We ran the study of doping limits (r2SCAN+rVV10, against HSE06's band edges) on As2 Te3 (space group P2_1/c) and found that its n-type doping limit below the CBM is 0.111 eV.

We ran the study of doping limits (r2SCAN+rVV10, against HSE06's band edges) on Al1 Cu1 S4 Sn1 (space group Imma) and found that its n-type doping limit below the CBM is -0.06 eV, its p-type doping limit relative to the valence band maximum is 0.53 eV and its min(n-type doping limit below CBM, p-type doping limit above VBM) is -0.06 eV.

When Ba2YBiO6 (space group C2/m) is calculated with the study of doping limits (r2SCAN, against HSE06's band edges), the n-type doping limit below the CBM is 0.51 eV and the p-type doping limit relative to the valence band maximum is 1.14 eV.

We ran the study of doping limits (r2SCAN+rVV10, against HSE06's band edges) on S2 Se1 Sm2 (space group Immm) and found that its n-type doping limit below the CBM is -0.81 eV and its p-type doping limit relative to the valence band maximum is 0.96 eV.